Computed values

(01$\bar{1}$1) Th$_2$N$_2$S surface (#164) by r2SCAN+rVV10 => specific surface energy 1.1 J/m^2
TiCoNi$_2$ (#38) by r²SCAN => net magnetic moment μ 0.2 μB/atom